pristine (010) facet of Pnma NiSi (smallest lattice constant b), surface Ni atom (bonded to H and 4 Si, and to Al of the adsorbate; 0.1 Å above the adsorbate-free surface's top heavy atom) beside reacted AlH3(NMe3) (split into C3H11AlN (on Ni and Si) and H (on Si)), coverage = 0.89/nm2
functional: RPBE ΔSCF on r2SCAN+rVV10 geometries
remark: its lab check passed, but had no case like this; the thin slab distorts; the surface is metastable, as it has a lower form; its calibration, in a metal, may not carry over; other products may be lower
Ni 2p3/2 XPS peak position on a Fermi-referenced binding-energy scale calibrated with one measured line: 853.52 eV

bare NiAl(110), surface Ni atom (bonded to 6 Al and 4 Ni, and to S of the adsorbate; 0.1 Å above the adsorbate-free surface's top heavy atom) beside intact adsorbed H2S, coverage 1.08 per nm²
functional: r2SCAN ΔSCF on r2SCAN+rVV10 geometries
remark: its lab check passed, but had no case like this
Ni 2p3/2 XPS peak position on a Fermi-referenced binding-energy scale calibrated with one measured line: 852.78 eV
Ni 2p3/2 BE shift from the substrate signal: -0.09 eV
Ni 2p3/2 XPS shift due to initial-state effects, measured from the substrate's own peak: 0.05 eV
final-state (screening) contribution to the Ni 2p3/2 binding energy shift from the substrate line: -0.14 eV